{"compound": "isolated neutral Mg–Cs atom pair", "system": "most stable electronic state found, plus sign indicates excess positive charge on the Cs side", "method": "scalar-relativistic r2SCAN", "dipole at 0.2 Å internuclear separation [D]": -1.31, "dipole at 0.25 Å internuclear separation [D]": -1.23, "dipole at 0.3 Å internuclear separation [D]": 0.36, "dipole at 0.35 Å internuclear separation [D]": -0.37, "dipole at 0.4 Å internuclear separation [D]": -2.29, "dipole at 0.45 Å internuclear separation [D]": -1.45}
{"compound": "isolated neutral Sn–Ba atom pair", "system": "most stable electronic state found, plus sign indicates excess positive charge on the Ba side", "method": "scalar-relativistic r2SCAN", "dipole at 0.35 Å internuclear separation [D]": 6.40, "dipole at 0.4 Å internuclear separation [D]": 2.21, "dipole at 0.45 Å internuclear separation [D]": 0.23, "dipole at 0.5 Å internuclear separation [D]": -0.66, "dipole at 0.6 Å internuclear separation [D]": 1.61, "dipole at 0.7 Å internuclear separation [D]": 0.55}
{"compound": "gaseous HfF3", "method": "ωB97X-D3(BJ)", "μ [D]": 0.02}
{"compound": "gaseous Hf(SiClF2)Cl3", "method": "ωB97X-D3(BJ)", "μ [D]": 0.46}
{"compound": "gaseous Ni(CO)3(PMe3)", "method": "PBE0-D3(BJ)", "μ [D]": 4.60, "energy of the highest-lying occupied molecular orbital [eV]": -6.34, "theoretical H-L gap [eV]": 5.85, "E_ZPVE [kJ/mol]": 364.9, "standard molar entropy S°_m(298 K) [J/(mol K)]": 507, "harmonic wavenumber of the most intense infrared absorption [1/cm]": 2097}
{"compound": "isolated neutral F–Rh atom pair", "system": "most stable electronic state found, plus sign indicates excess positive charge on the Rh side", "method": "scalar-relativistic r2SCAN", "dipole at 0.5 Å internuclear separation [D]": -2.00, "dipole at 0.6 Å internuclear separation [D]": -1.34, "dipole at 0.7 Å internuclear separation [D]": -2.04, "dipole at 0.8 Å internuclear separation [D]": -2.94, "dipole at 0.9 Å internuclear separation [D]": -3.58, "dipole at 1 Å internuclear separation [D]": -3.46}
{"compound": "isolated neutral As–I atom pair", "system": "most stable electronic state found, plus sign indicates excess positive charge on the I side", "method": "scalar-relativistic r2SCAN", "dipole at 0.3 Å internuclear separation [D]": -2.56, "dipole at 0.35 Å internuclear separation [D]": 0.00, "dipole at 0.4 Å internuclear separation [D]": 0.50, "dipole at 0.45 Å internuclear separation [D]": -2.26, "dipole at 0.5 Å internuclear separation [D]": -3.12, "dipole at 0.6 Å internuclear separation [D]": 0.19}
{"compound": "gaseous Sb(OH)2", "system": "name: dihydroxoantimony", "method": "ωB97M-V without VV10//ωB97X-D3(BJ)", "dipole moment μ [D]": 0.21}
{"compound": "gaseous MoCl(OMe)", "system": "name: chloro(methoxo)molybdenum", "method": "ωB97M-V without VV10//ωB97X-D3(BJ)", "dipole moment μ [D]": 2.98}
{"compound": "an isolated pair of neutral Se and Sn atoms", "system": "lowest electronic state found, positive if the Sn end is positive", "method": "scalar-relativistic r2SCAN", "dipole at 0.3 Å internuclear separation [D]": -1.43, "dipole at 0.35 Å internuclear separation [D]": -2.00, "dipole at 0.4 Å internuclear separation [D]": 3.70, "dipole at 0.45 Å internuclear separation [D]": -1.33, "dipole at 0.5 Å internuclear separation [D]": -3.72, "dipole at 0.6 Å internuclear separation [D]": -1.02}
{"compound": "gaseous SnMeEt", "system": "name: ethyl(methyl)tin", "method": "ωB97M-V without VV10//ωB97X-D3(BJ)", "dipole moment μ [D]": 0.37}
{"compound": "gaseous As(iBu)Cl2", "method": "PBE0-D3(BJ)", "μ [D]": 3.07, "energy of the highest-lying occupied molecular orbital [eV]": -7.54, "theoretical H-L gap [eV]": 6.19, "E_ZPVE [kJ/mol]": 327.8, "standard molar entropy S°_m(298 K) [J/(mol K)]": 423, "harmonic wavenumber of the most intense infrared absorption [1/cm]": 3124}
{"compound": "gaseous GaMe2(CF3)", "method": "PBE0-D3(BJ)", "μ [D]": 3.22, "energy of the highest-lying occupied molecular orbital [eV]": -8.05, "theoretical H-L gap [eV]": 6.70, "E_ZPVE [kJ/mol]": 222.3, "standard molar entropy S°_m(298 K) [J/(mol K)]": 435, "harmonic wavenumber of the most intense infrared absorption [1/cm]": 1066}
{"compound": "gaseous Hf(CH3)2Cp2", "method": "PBE0-D3(BJ)", "molecular dipole moment [D]": 1.90, "highest occupied molecular orbital (HOMO) level [eV]": -6.86, "theoretical H-L gap [eV]": 6.06, "zero-point energy, E_ZPE [kJ/mol]": 627.8, "S° at 298 K [J/(mol K)]": 491}
{"compound": "isolated neutral Ne–Sc atom pair", "system": "most stable electronic state found, plus sign indicates excess positive charge on the Sc side", "method": "scalar-relativistic r2SCAN", "dipole at 2.6 Å internuclear separation [D]": -1.26, "dipole at 2.8 Å internuclear separation [D]": -1.00, "dipole at 3 Å internuclear separation [D]": -0.76, "dipole at 3.25 Å internuclear separation [D]": -0.52}
{"compound": "gaseous ReI4", "system": "name: rhenium tetraiodide", "method": "ωB97M-V without VV10//ωB97X-D3(BJ)", "dipole moment μ [D]": 0.00}